{"compound": "decomposition of the NH adsorbate to H and N adatoms on copper (111)", "method": "RPBE//rev-vdW-DF2", "reaction barrier measured from the adsorbed reactant [eV]": 2.13}
{"compound": "B-Ta2O5", "system": "copper incorporated on the tantalum sublattice", "method": "DD-RSH-CAM", "remark": "the carriers may be the host's own; a charge may not be stable; a further charge may be stable; this method missed its lab check", "most positive stable charge state [e]": 4}
{"compound": "gas-phase reaction MoF6 + Si(NH2)3 → MoF5 + SiF(NH2)3", "system": "second reactant: a molecular model of a K centre, which is a threefold Si with an unpaired electron; surface modeled: silicon nitride", "method": "ωB97X-D3(BJ)", "d(Mo-F) for the reacting bond of reactant 1 [angstrom]": 1.82, "Mo–F Mayer bond order in the first reactant (reacting bond)": 0.97, "atomic charge of Mo in the first reactant from Hirshfeld population analysis [e]": 1.15}
{"compound": "atomic phosphorus incorporated interstitially just below the (110)-oriented W surface", "system": "1.8 P atoms/nm², most stable site 2.15 to 4.3 Å deep", "method": "rev-vdW-DF2", "vibrational wavenumber of P in the frozen host (lowest of its three modes) [cm^-1]": 365, "P vibrational frequency (second highest of three modes, frozen lattice) [cm^-1]": 431, "wavenumber ν̃ of the highest of three localised phosphorus vibrations in a static lattice [cm^-1]": 699}
{"compound": "the reaction Ti(CH3)2Cp2(g) + 2 SiH2I2(g) → TiSi2(s) + 12/5 CpH(g) + 4/5 H2(g) + 4 HI(g)", "method": "RPBE//rev-vdW-DF2", "remark": "this method missed its lab check, putting depositions too far uphill", "electronic contribution to the reaction energy [eV]": 3.16, "reaction free energy at 200 °C with each gas at 1 bar [eV]": 0.20, "reaction free energy at 300 °C with each gas at 1 bar [eV]": -0.34, "reaction free energy at 400 °C with each gas at 1 bar [eV]": -0.87}
{"compound": "H-passivated Si(100)-2×1 with each dimer atom bonded to one H", "system": "reaction Si-H* + MoO2Cl2 → Si-(MoO2Cl2·H)*, 1.18 nm² cell", "method": "rev-vdW-DF2//r²SCAN+rVV10", "remark": "r2SCAN+rVV10 missed its lab check on barriers", "ETS relative to the separated reactants [eV]": 0.25}
{"compound": "amorphous HfO2 with 6.7 OH per nm²", "system": "reaction tBuCOOH → O2CtBu* + H* (by O-H scission; tBuCOOH = pivalic acid), 1.19 nm² cell", "method": "ωB97M-V//r²SCAN+rVV10", "remark": "not checked against measurements; one patch of a glass that a learned potential made; other bonds change too", "reaction energy to the adsorbed products, relative to the separated reactants [eV]": -1.74}
{"compound": "wurtzite AlN co-doped with Be (4.17% of cation sites) and Hf (4.17% of cation sites)", "system": "stress-free, one quasi-random Al44Be2Hf2N48 cell", "method": "HSE06", "remark": "not checked against measurements", "a-axis lattice constant [angstrom]": 3.118, "cell length c [angstrom]": 4.962}
{"compound": "(10-10) surface of fluorinated wurtzite-type ZnO, 11.9 F atoms/nm²", "system": "reaction ZnI* + F* + SiI4(g) → ZnI2* + SiFI3(g) at a top Zn atom (originally bonded to 4 F and 1 O), 1.34 nm² cell", "method": "r²SCAN+rVV10", "remark": "not checked against measurements; a state may be metastable; the surface is metastable, as it has a lower form", "ligand uptake energy (negative = exothermic) [eV]": -1.40}
{"compound": "2H-stacked MoSe2 (P63/mmc) in which arsenic substitutes for 2.08% of the selenium atoms (impurity density 6.7×10²⁰ cm⁻³)", "system": "bulk layered crystal, periodic array of neutral dopants, at the undoped r2SCAN+rVV10 lattice, no spin-orbit coupling", "method": "r²SCAN on r²SCAN+rVV10 geometries", "remark": "the same calculation in HSE06 missed its lab check", "optical (conductivity) effective mass of holes in the c direction (undoped host, RBA, same carrier density) [m₀]": 1.31, "rigid-band basal-plane (⊥ c) hole optical mass of the dopant-free host at the same carrier concentration [m₀]": 0.895}
{"compound": "amorphous In-Ga-Zn oxide (In:Ga:Zn = 3:1:1)", "system": "O atom (bonded to 3 In and 1 Ga; 3.94 Å from the defect) at interstitial H (charge -1; as a hydroxyl; nearest metals In at 2.7 Å, In at 2.7 Å, In at 3.0 Å, In at 3.3 Å and In at 3.5 Å)", "method": "r²SCAN", "remark": "not checked against measurements; a learned potential made the glass; it may ionize in a larger cell; metals trap two of the electrons, and in HSE06 such forms are almost never as stable as charge +1; without the cell's charged background, about 0.2 eV higher per unit of positive charge; with the core hole its sign may differ", "initial-state O 1s binding energy relative to the average for oxygen in the defect-free film [eV]": 0.14, "initial-state O 1s core-level shift (CLS) from the same atom's binding energy in the pristine structure [eV]": 0.01}
{"compound": "θ-Al2O3", "space_group": "C2/m", "system": "vacancy of Al, charge +2, spin 3/2, on the Al site with 4 O at a mean 1.77 Å, about C1 symmetry, nucleus: O with 2 Al at 1.90 Å, with the most spin", "method": "HSE06", "remark": "a lower, rearranged state exists; the state is in doubt; the ground state is unsure", "isotropic ¹⁷O hyperfine constant A_iso [MHz]": -15.2, "b(¹⁷O) in A∥ = a + 2b [MHz]": -44.5, "e²qQ/h for ¹⁷O [MHz]": -15.7, "asymmetry of the EFG tensor": 0.22, "spin density integrated over the atom's Voronoi cell [electrons]": 0.915, "s-orbital spin population in the atom's PAW sphere [electrons]": 0.013}
{"compound": "the reaction SiCl2OC(CH3)(CHC(CH3)(O))* → SiClOC(CH3)(CHC(CH3)(O))* + Cl* on Ni/Si-terminated NiSi(010) (axes b < a < c)", "method": "harmonic transition-state theory on r²SCAN+rVV10//rev-vdW-DF2", "remark": "the same calculation in rev-vdW-DF2 missed its lab check on barriers", "log10 of the rate constant of the forward reaction in s⁻¹ at 200 °C": 12.8, "log10 of the rate constant of the forward reaction in s⁻¹ at 300 °C": 12.7, "log10 of the rate constant of the forward reaction in s⁻¹ at 400 °C": 12.7, "lg(k_rev/s⁻¹) at 300 °C, site-normalised, unit coverages": 4.5}
{"compound": "isolated neutral Os–Os atom pair", "system": "lowest electronic state found, classical scattering by the repulsive part of the potential, by centre-of-mass energy", "method": "scalar-relativistic CCSD(T)", "remark": "not checked against measurements", "transport cross-section σtr at E = 100 eV [Å²]": 5.15}
{"compound": "NiAl", "space_group": "Pm-3m, no. 221", "system": "magnesium diffusion via vacancies, on Ni's site, paired with a vacancy of Ni", "method": "RPBE on r²SCAN geometries", "remark": "the same calculation in r2SCAN missed its lab check; an upper bound", "activation energy of diffusion at a fixed vacancy concentration [eV]": 2.36}
{"compound": "CH3N(C)CHCN(CH)CH3* dissociation to CH3N(C)CHCN(C)CH3* + H* at the (0001) surface of cobalt", "method": "harmonic transition-state theory on RPBE//rev-vdW-DF2", "log10 of the rate constant of the forward reaction in s⁻¹ at 200 °C": 11.2, "log10 of the rate constant of the forward reaction in s⁻¹ at 300 °C": 11.6, "log10 of the rate constant of the forward reaction in s⁻¹ at 400 °C": 11.9, "lg(k_rev/s⁻¹) at 300 °C, site-normalised, unit coverages": 8.1}
{"compound": "gaseous In(O2CH)3⁻", "system": "doublet, anion of: tris(formato)indium", "method": "ωB97X-D3(BJ)", "net Hirshfeld charge on the In atom [e]": 0.53, "Hirshfeld charge on each formato ligand [e]": -0.51, "Hirshfeld spin population on the In atom": 0.69, "Hirshfeld spin population on each formato ligand": 0.10}
{"compound": "gaseous Si2Cl6", "system": "name: hexachlorodisilane (HCDS)", "method": "ωB97X-D3(BJ)", "Hirshfeld (stockholder) charge of the central Si [e]": 0.24, "Hirshfeld charge on the trichlorosilyl ligand [e]": 0.00, "Hirshfeld charge per terminal Cl on the central Si atom [e]": -0.08}
{"compound": "the aqueous conversion of [Ce(H2O)9]⁴⁺ (tricapped trigonal prismatic, singlet) to [Ce(H2O)8]⁴⁺ (square antiprismatic, singlet)", "system": "balanced by liquid water", "method": "PBE0-D3(BJ)/SMD//B3LYP-D4 with no outer waters", "remark": "not checked against measurements", "ΔG°(25 °C) [kJ mol⁻¹]": -0.1}
{"compound": "gaseous In2(C7H8NO)2(Me)4 (C7H8NO has SMILES CC([O-])c1ccccn1)", "system": "from the crystal with space group P2/c, 2 formula units per primitive cell, hypothetical packing copied from the Ga analogue", "method": "rev-vdW-DF2", "magnitude of the molecular dipole [D]": 1.49, "mean r(In–N) [angstrom]": 2.493, "mean r(In–O) [angstrom]": 2.234, "mean r(In–C) [angstrom]": 2.175}
{"compound": "ZrO2 (polar orthorhombic Pca2₁) doped with Ba on 9.38% of the cation sublattice and charge-balanced by vacancies on 4.69% of O sites", "system": "stress-free, one quasi-random Zr29Ba3O61 cell", "method": "r²SCAN", "remark": "not checked against measurements; the polar phase is strongly distorted", "BH [GPa]": 163, "isotropic aggregate shear modulus, (GV + GR)/2 [GPa]": 68}
{"compound": "Ge–Si bond oxidation by peracetic acid in water (GeF3–SiH3 cluster model of SiGe)", "system": "3 further explicit waters, etchant at 1 mol/L, multistep oxidation", "method": "ωB97M-V/SMD//B3LYP-D4", "remark": "this method missed its lab check", "electronic energy of the reactant complex relative to the isolated reactants [kJ mol⁻¹]": -34.4, "electronic energy of the first transition state relative to the separated reactants (Si-O forms, Ge-Si breaks and H transfer) [kJ/mol]": -28.9, "electronic energy of the intermediate relative to the separated reactants (with the bond broken and nothing in its place) [kJ/mol]": -122.1, "electronic energy of the second transition state relative to the separated reactants (2 Ge-O bonds form, O-O breaks and 2 H transfers) [kJ/mol]": -37.8, "electronic energy of the product complex relative to the isolated reactants [kJ mol⁻¹]": -523.7}
{"compound": "fluorite-type PtGa2", "method": "RPBE", "cell parameter a [angstrom]": 6.0596, "experimental value": "a = 5.92 Å (fluorite, 298 K)"}
{"compound": "(101) surface of α-cristobalite SiO2 bearing 2.4 trimethylsiloxy and 2.4 OH groups per square nanometer", "system": "C atom (in C5H8O2; bonded to O and 2 C, and to C of the surface) of reacted acetylacetone (enol) (turned into C6H11O2 (with CH3 from the slab, on Si)), coverage 0.61 per nm²", "method": "r²SCAN+rVV10", "remark": "one of several forms of this termination; other products may be lower", "length of the C–O bond [angstrom]": 1.45, "smallest bond length d(C–C) [angstrom]": 1.51, "longest C-C bond distance [angstrom]": 1.52, "C–C bond length to the surface [angstrom]": 1.53, "vertical position with respect to the top non-H surface atom prior to adsorption [angstrom]": -0.4}
{"compound": "gaseous [InI3]2", "system": "name: indium triiodide dimer", "method": "ωB97X-D3(BJ)", "zero-point energy EZP [eV]": 0.123, "lowest harmonic vibrational frequency [cm^-1]": 15, "highest harmonic frequency [cm^-1]": 261}
{"compound": "SiHMe3 adsorbed on bare AlN(10-10)", "system": "coverage 1.08 per nm², reacted: split into SiC2H7 (on Al and N) and CH3 (on Al), 1 Si-C bond opened", "method": "RPBE-D3//r²SCAN+rVV10", "remark": "not checked against measurements; other products may be lower", "reactive chemisorption energy, gas-phase reference (negative = exothermic) [eV]": -2.62}
{"compound": "amorphous In-Ga-O with In:Ga = 3:1", "system": "O vacancy (charge +1; the missing O was bonded to 3 In and 1 Ga; nearest metals Ga at 1.8 Å, In at 2.3 Å, In at 2.4 Å, In at 3.2 Å and In at 3.7 Å)", "method": "r²SCAN", "remark": "not checked against measurements; a learned potential made the glass; it may ionize in a larger cell; this form is never the stable one in HSE06", "standard deviation of the full EPR spectrum due to In, Ga and H hyperfine splittings [mT]": 73.4, "square root of the second central moment of the full EPR spectrum due to In, Ga and H hyperfine interactions without the nucleus contributing most [mT]": 45.2, "spin PR (fraction of the ~180-atom supercell)": 0.057}
{"compound": "a free-standing (001) film of 8 cation layers cut from α-PbO2-type (Pbcn) GeO2", "system": "indexed on a 4.3 × 5.3 × 4.8 Å cell, bare", "method": "r²SCAN+rVV10", "remark": "not checked against measurements; the k-mesh can miss a band edge", "IP (average of both sides) [eV]": 7.92, "electron affinity χ (two-surface average) [eV]": 5.17, "theoretical energy gap (counting any surface states) [eV]": 2.75}
{"compound": "elementary step CH3C(O)2CHC(CH3)O* + * → CH3C(CH)O* + CH3C(O)O* on Mo(321)", "method": "harmonic transition-state theory on RPBE//rev-vdW-DF2", "log10 of the rate constant of the forward reaction in s⁻¹ at 200 °C": 6.3, "log10 of the rate constant of the forward reaction in s⁻¹ at 300 °C": 7.5, "log10 of the rate constant of the forward reaction in s⁻¹ at 400 °C": 8.4, "lg(k_rev/s⁻¹) at 300 °C, site-normalised, unit coverages": -3.1}
{"compound": "HfO2 (polar orthorhombic Pca2₁) doped with Mg on 3.12% of the cation sublattice and charge-balanced by vacancies on 1.56% of O sites", "system": "(111) film at +2% biaxial strain, one quasi-random Hf31MgO63 cell, uniform polarization reversal with oxygen crossing the cation planes, through Pbcm", "method": "r²SCAN+rVV10", "V‡ per cation site [Å³]": 33.35, "theoretical energy gap (at the transition state) [eV]": 4.05}
{"compound": "reaction Hdmpd* → dmpd* + H* on Ru(10-15)", "system": "Hdmpd: 2,4-dimethyl-1,3-pentadiene, dmpd: 2,4-dimethylpentadienyl", "method": "RPBE//rev-vdW-DF2", "reaction barrier measured from the adsorbed reactant [eV]": 0.36, "apparent activation barrier, referenced to the gas-phase reactant [eV]": -1.20}
{"compound": "H-covered InN(0001)-2×2 with N adatoms", "system": "reaction GaCl(g) → GaCl* (adsorption of a growth species), 1.30 nm² cell", "method": "HSE06-D3(BJ)//r²SCAN+rVV10", "remark": "not checked against measurements; a bond of the slab itself opens", "adsorption energy E_ads (negative if bound) [eV]": -1.99}